Calculated properties

1. intermediate in the aqueous oxidation of the Si-H bond of SiH(SiH3)2-H (a cluster model of silicon) by H2O2, 3 further explicit waters, etchant at 1 mol/L, multistep oxidation; at this point: adduct: B3LYP-D4/C-PCM Si–H(leaving group) distance 1.497 Å, length of the new Si-O bond 2.029 Å, angle of the new bond relative to the bond to the leaving group 80 degrees
2. intermediate in the aqueous oxidation of the Si-H bond of Si(OSiH3)3-H (a cluster model of silicon's native oxide) by H2O2 with NH3, 3 further explicit waters, etchant at 1 mol/L, its parts already together, multistep oxidation; at this point: adduct: B3LYP-D4/C-PCM Si–H(leaving group) distance 1.486 Å
3. the reactant complex of the gas-phase oxidative addition Ru(CH3)Cp(CO) + SiH2Cl2 → RuH(SiHCl2)(CH3)Cp(CO), singlet: ωB97X-D3(BJ) silicon–hydrogen distance for the bond that the reaction cleaves 1.48 Å, Si-H Mayer bond order (bond broken by the reaction) 0.95, r_Ru–Si (bond formed during the reaction) 2.40 Å, ruthenium-silicon bond order from Mayer analysis for the bond that the reaction forms 0.67, r_Ru–H (bond formed during the reaction) 3.26 Å, ruthenium-hydrogen bond order from Mayer analysis for the bond that the reaction forms 0.00
4. first intermediate in the aqueous cleavage of the Si-H bond of Si(SiH3)(PH2)(OH)-H (a cluster model of silicon with phosphorus) by F⁻, 3 further explicit waters, etchant at 1 mol/L, associative path; at this point: adduct: B3LYP-D4/C-PCM Si–H(leaving group) distance 1.493 Å, length of the new Si-F bond 1.806 Å, angle of the new bond relative to the bond to the leaving group 88 degrees
5. intermediate in the aqueous oxidation of the Si-H bond of Si(OH)-H on an edge of a ten-atom cage cut from silicon and capped with H, as on a (100) face (a cluster model of silicon) by peracetic acid, 3 further explicit waters, etchant at 1 mol/L, multistep oxidation; at this point: adduct: B3LYP-D4/C-PCM Si–H(leaving group) distance 1.477 Å
6. second intermediate in the aqueous cleavage of the Si-H bond of SiH(SiH3)2-H (a cluster model of silicon) by OH⁻, 4 further explicit waters, etchant at 1 mol/L, associative path; at this point: with the bond broken and a new group on the center: B3LYP-D4/C-PCM Si–H(leaving group) distance 3.323 Å, length of the new Si-O bond 1.659 Å, angle of the new bond relative to the bond to the leaving group 40 degrees
7. gaseous SiH3(nBu): PBE0-D3(BJ) Si-H bond length (central atom to ligand) 1.489 Å, Si-C bond length (central atom to ligand) 1.875 Å, IAO atomic charge at the Si center 0.64 e, atoms-in-molecules (AIM) charge of the central Si atom 2.71 e
8. Rh(acac) + SiH2Cl2 → RhH(SiHCl2)(acac) (oxidative addition, gas phase), acac: acetylacetonate: ωB97X-D3(BJ) bond distance d(Si–H) (reactant 2, reacting bond) 1.47 Å, Mayer's bond order for the reacting silicon-hydrogen bond in the second-listed reactant 0.94, Hirshfeld charge at the Si center of the second reactant 0.35 e
9. gaseous SiHF⁺, doublet, cation of: fluorosilylene: ωB97X-D3(BJ) Si–H separation 1.511 Å, Si–F separation 1.544 Å, angle between the Si–F and Si–H bonds 114 degrees
10. prereaction complex for gas-phase formation of SiCl3NHN(CH3)2 and H2 from SiHCl3 and (CH3)2NNH2 by protonolysis, calculated as a singlet: ωB97X-D3(BJ) silicon–hydrogen distance for the bond that the reaction cleaves 1.48 Å, Si-H Mayer bond order (bond broken by the reaction) 0.90, hydrogen–nitrogen distance for the bond that the reaction cleaves 1.02 Å, H-N Mayer bond order (bond broken by the reaction) 0.97, r_Si–N (bond formed during the reaction) 2.18 Å, silicon-nitrogen bond order from Mayer analysis for the bond that the reaction forms 0.53
11. second transition state in the aqueous oxidation of the Si-H bond of Si(GeH3)F2-H (a cluster model of SiGe) by H2O2, 3 further explicit waters, etchant at 1 mol/L, multistep oxidation; at this point: H-O forms, Si-H breaks, O-O breaks and H transfer: B3LYP-D4/C-PCM Si–H(leaving group) distance 1.587 Å, absolute value of the imaginary frequency 662 cm-1
12. gaseous SiH3(SMe): PBE0-D3(BJ) Si-H bond length (central atom to ligand) 1.482 Å, Si-S bond length (central atom to ligand) 2.125 Å, IAO atomic charge at the Si center 0.56 e, atoms-in-molecules (AIM) charge of the central Si atom 2.68 e